DFT results

HSE06 predicts that Si8C2Sn3Ge3 [C2, No. 5] (remark: doubtful: it includes the strain energy of another functional's geometry) has a mixing energy relative to Si4CGe3 and Si4CSn3 in the Pmm2 structure of 23.06 meV per atom.